Computed values

r2SCAN+rVV10 run on Ti,C-codoped wurtzite AlN with 2.08% of the cation sites occupied by Ti and 2.08% of the anion sites by C, zero external stress, random alloy modelled by one Al47TiCN47 SQS, no domain walls (remark: this method missed its lab check) finished: piezoelectric charge constant d33 = 5.4 pm/V, piezoelectric charge constant d31 = -2.2 pm/V, piezoelectric charge constant d15 = -2.4 pm/V, d33,f with in-plane substrate clamping, along c = 4.11 pm/V
CCSD(T)//ωB97X-D3(BJ) run on gas-phase DEA reaction CF2Cl + e⁻ → CF2⁻ + Cl (remark: not checked against measurements) finished: thermodynamic threshold energy at 0 K = 1.84 eV
ωB97M-V//ωB97X-D3(BJ) run on the gas-phase dissociative electron attachment e⁻ + CF2Br2 → CF2Br + Br⁻ (remark: not checked against measurements) finished: thermodynamic threshold energy at 0 K = -0.52 eV
LDA run on rutile TiO2 with 4 Ti replaced by Ga and 2 oxygen vacancies in a supercell of 8 formula units, lowest-energy arrangement identified, unstressed, P1, a ≤ b in the ideal rutile setting, single-domain constant-strain response at 0 K (remark: the same calculation in r2SCAN+rVV10 missed its lab check; the rutile cell is probably only metastable; undoped rutile TiO2 comes out much too soft) finished: smallest principal component of the static permittivity tensor = 21.3, intermediate principal static dielectric constant = 25.8, largest principal zero-frequency dielectric constant = 36.2
LDA on r2SCAN+rVV10 geometries run on Al_Ti at the 180° domain wall parallel to (100) in the tetragonal phase of BaTiO3, SrTiO3-clamped a and b axes, net charge -1 on the defect, crystal coordinates (0.5, 0.5, 0.5) in the non-polar parent cell, defect density on the wall 1 per 65 Å², wall moving as a whole flat front (remark: not checked against measurements; uncorrected for its images' field, which can attract the wall; may not be converged with the cell's length) finished: energy barrier for the domain wall to step through the defect in the easier direction = 0.216 eV, Ea for the wall step through the defect, harder direction = 0.216 eV, maximum cumulative energy rise as the domain wall passes the defect, easier direction = 0.361 eV, overall DW propagation barrier across the defect site (harder direction) = 0.362 eV
r2SCAN run on amorphous oxide with a metal composition of In:Ga:Zn = 5:1:3, O atom (neighbours Zn at 1.86 Å (which has 3 O), Zn at 2.03 Å (5 O), In at 2.18 Å (6 O), In at 2.22 Å (6 O); 3.01 Å from the defect) at an O vacancy holding one H (charge +1; as H on metal; the missing O was bonded to 1 Ga and 2 Zn; nearest metals Ga at 1.9 Å, Zn at 2.0 Å, Zn at 2.3 Å, In at 3.0 Å and Ga at 3.4 Å) (remark: not checked against measurements; a learned potential made the glass; without the cell's charged background, about 0.2 eV higher per unit of positive charge; with the core hole its sign may differ) finished: initial-state O 1s core-level binding energy shift relative to the O average in the defect-free film = 0.30 eV, O 1s binding energy shift without final-state effects, relative to the same atom in the absence of the defect = 0.46 eV
ωB97X-D3(BJ) run on gaseous PhCN⁺, doublet, cation of: benzonitrile finished: N partial atomic charge (Hirshfeld) = -0.06 e, Hirshfeld charge on each C atom that bears no H = 0.13 e, min. signed Hirshfeld charge on one CH unit = 0.13 e, highest Hirshfeld charge on any CH group = 0.23 e, spin population (Hirshfeld) of the nitrogen atom = 0.25, lowest Hirshfeld spin population on one C atom that bears no H = -0.03
r2SCAN on r2SCAN+rVV10 geometries run on hydroxylated monoclinic HfO2(-111), with 2.3 terminal OH and 2.3 bridging OH per nm², N atom (in C6H17HfN2; bonded to 2 C and Hf, and to Hf of the surface) of the adsorbed product of the step O-Hf(NEtMe)3* → O-HfH(NEtMe)2* + MeN=CHMe (earlier: Hf(NEtMe)4 binds at O-H and loses NEtMe as HNEtMe), coverage 0.76 per nm² (remark: the product may have lower forms) finished: ground-state QTAIM charge of N = -1.30 e, atoms-in-molecules (AIM) charge on N with the core vacancy present and its charge counted = -1.21 e, increase in the adsorbate's Bader electron population with the core hole (an overestimate of the charge transfer) = 0.22
LC-ωPBE-D3(BJ)/SMD//B3LYP-D4 with no outer waters run on substitution equilibrium [Ge(OH)6]²⁻ + C6H6O2 ⇄ [Ge(C6H4O2)(OH)4]²⁻ + 2 H2O in aqueous medium, ligand, in any protonation state: catecholate (remark: not checked against measurements, and ωB97M-V/SMD's mean absolute error on binding constants is 8.1 log units) finished: base-10 logarithm of the equilibrium constant at 25 °C = 13.7
LAK run on interstitial hydrogen in a stack of amorphous HfO2 sandwiched between Pt(111) electrodes, embedded 3.0 Å in the electrode at interface 1, 9.9×10¹³ cm⁻² (remark: one site in one model; run without spin; not checked against measurements) finished: E_f at the electrode's EF (H2 molecule reference) = 0.47 eV
r2SCAN+rVV10 run on AlMe2Cl adsorbed on Si0.5Ge0.5(100)-(2×1), with one Cl on each dimer atom, molecularly adsorbed at 0.82 per nm² (remark: one random arrangement of the alloy; at best metastable, as a reacted form is lower in r2SCAN+rVV10) finished: Bader net charge on the adsorbed molecule or its fragments = 0.04 e, VL shift upon adsorption = -0.06 eV
B2GP-PLYP-D3(BJ)//ωB97X-D3(BJ) run on gas-phase dissociative ionization e⁻ + Ru(Me-amd)(CO) → Ru(CO)⁺ + Me-amd + 2 e⁻, Me-amd: N,N'-dimethylacetamidinato (remark: not checked against measurements) finished: thermodynamic threshold energy at 0 K = 11.31 eV
r2SCAN-D4/SMD//B3LYP-D4 run on Ti(OH)3–OTi(OH)3 + H2O (aqueous Ti–O cleavage, TiO2 cluster model), hydrolysis in pure H₂O, 3 explicit waters in addition to the reactants (remark: this method missed its lab check; the metal has fewer neighbors than in many solids, so may react far more easily than its film; the metal may hold too few waters; ωB97M-V's barriers on metals are below measured ones; forms with a further bridge, which can be much lower, were left out) finished: maximum Gibbs energy rise from the reactants or any minimum to a later transition state at 25 °C = 45.5 kJ mol⁻¹, base-10 logarithm of the per-bond Eyring rate (s⁻¹) in neat water at 25 °C = 4.8
PBEsol on HSE06 geometries run on sinoite (Si2N2O), pair made of Si-site B and H in an interstitial position (B_{Si}–H_{i}), charge -1, spin 1/2, about C1 symmetry, nucleus: Si with 1 O at 1.63 Å and 3 N at 1.72 to 1.73 Å, 2.84 Å from the atom with the most spin (remark: this charge is never the stable one) finished: N↑ − N↓ in the atom's Voronoi cell = 0.000 electrons
r2SCAN+rVV10 run on dimerized Si(100) slab (2×1 reconstruction, one terminal H per dimer atom), band of the antisymmetric C-H stretch of CH3 bonded to N (the higher in wavenumber of 2 such; one mode per cell) at the reacting site after the step Si-H* + Hf(NEtMe)4 → Si-Hf(NEtMe)3* + HNEtMe, cell area 1.2 nm² (remark: the product may have lower forms) finished: harmonic frequency = 3074 cm⁻¹, ν_anh (Morse estimate) = 2944 cm⁻¹, harmonic wavenumber ν̃ of the deuterated analogue (D instead of H) = 2275 cm⁻¹
transition-state theory with Eckart tunneling on ωB97M-V//ωB97X-D3(BJ) run on addition reaction WOCl4 + SiH4 → W(SiH3)(OH)Cl4 in the gas phase (remark: not checked against measurements; may be far slower at low pressure) finished: decadic logarithm of the fraction of reactive collisions in the infinite-pressure limit at 100 °C = -32.0, decadic logarithm of the fraction of reactive collisions in the infinite-pressure limit at 200 °C = -26.3, decadic logarithm of the fraction of reactive collisions in the infinite-pressure limit at 300 °C = -22.4, decadic logarithm of the fraction of reactive collisions in the infinite-pressure limit at 400 °C = -19.6